First-principles data

| formula | space group | case | functional | remark | reciprocal of the direction-averaged inverse hole effective mass [m0] |
|---|---|---|---|---|---|
| Sr3ZrTi2O9 | Cmmm | under biaxial strain of -2.25% in the (001) plane, other dimensions fixed | DFT (r2SCAN) | doubtful | 1.240 |
| BaAg2SnS4 | I222 | -0.5% biaxial strain in the (001) plane | DFT-PBEsol | doubtful: the gap is so narrow that the bands may be inverted | 0.381 |